First-principles data

## HfTi2Pt4Bi4 (I-42m, #121)
PET-MAD-S 1.6 (machine-learned potential) results
second-order elastic constant C44: 38.42 GPa
ν_H: 0.364
polycrystalline longitudinal elastic wave velocity v_l: 3.394 km s⁻¹
speed of sound (shear waves, polycrystal): 1.569 km s⁻¹
θ_D from the mean sound velocity: 183.1 K

## LiTlRuH6 (P312, #149)
PET-OMat-S (machine-learned potential) results
second-order elastic constant C44: 3.11 GPa
ν_H: 0.363

## Ca2CuNiGe2 (P-4m2, #115)
PET-OMat-S (machine-learned potential) results
second-order elastic constant C44: 31.08 GPa
ν_H: 0.273
polycrystalline longitudinal elastic wave velocity v_l: 4.535 km s⁻¹
speed of sound (shear waves, polycrystal): 2.532 km s⁻¹
θ_D from the mean sound velocity: 309.9 K

## Ti2NbW3N6 (R3, #146)
PET-OMat-S (machine-learned potential) results
second-order elastic constant C44: 237.9 GPa
ν_H: 0.241
polycrystalline longitudinal elastic wave velocity v_l: 7.307 km s⁻¹
speed of sound (shear waves, polycrystal): 4.271 km s⁻¹
θ_D from the mean sound velocity: 650.3 K

## RbMgAs (P4/nmm, #129)
PET-OMat-S (machine-learned potential) results
second-order elastic constant C44: 11.45 GPa
ν_H: 0.218
polycrystalline longitudinal elastic wave velocity v_l: 3.508 km s⁻¹
speed of sound (shear waves, polycrystal): 2.105 km s⁻¹
θ_D from the mean sound velocity: 224.1 K

## ordered Cs0.5Rb0.5H (R3m, #160)
MACE-MPA-0 (machine-learned potential) results
second-order elastic constant C44: 8.60 GPa
ν_H: 0.264
polycrystalline longitudinal elastic wave velocity v_l: 2.873 km s⁻¹
speed of sound (shear waves, polycrystal): 1.628 km s⁻¹
θ_D from the mean sound velocity: 175.4 K

## Ag3TaS3Te (R3m, #160)
PET-MAD-S 1.6 (machine-learned potential) results
second-order elastic constant C44: 11.25 GPa
ν_H: 0.258
polycrystalline longitudinal elastic wave velocity v_l: 2.649 km s⁻¹
speed of sound (shear waves, polycrystal): 1.513 km s⁻¹
θ_D from the mean sound velocity: 162.4 K

## Sc2PtO2 (I4/mmm, #139)
SevenNet-l3i5 (machine-learned potential) results
second-order elastic constant C44: 20.53 GPa
ν_H: 0.366
polycrystalline longitudinal elastic wave velocity v_l: 4.571 km s⁻¹
speed of sound (shear waves, polycrystal): 2.101 km s⁻¹
θ_D from the mean sound velocity: 289.3 K